Calculated properties

* In$_{2}$B$_{3}$P$_{5}$ (Imm2): DFT-r2SCAN near-Fermi-level density of states (DOS, window half-width ≈ 0.2 eV) 0.068 states/eV per atom
* KLiZnS2 (I-4m2): HSE06+BSE refractive index at λ = 589 nm from the Bethe–Salpeter equation 2.303